DFT results

When an intermediate of the gas-phase ligand exchange NbI5 + AlCl3 → NbClI4 + AlCl2I (singlet, with both the old and the new bonds) is calculated with ωB97X-D3(BJ), the Al-I distance (bond that the reaction forms) is 2.57 Å and the Al-I Mayer bond order (bond that the reaction forms) is 0.72.